Simulation summary

formula	symmetry	functional	largest local spin magnetic moment μ_spin [μ_B]
CaCr2Se4	P2/m	DFT-PBEsol	2.937